DFT results

Q: What does scalar-relativistic r2SCAN give for a single gas-phase pair of neutral P and Ni atoms (lowest-energy electronic solution found)?
A: The HOMO energy at 1.8 Å is -4.99 eV.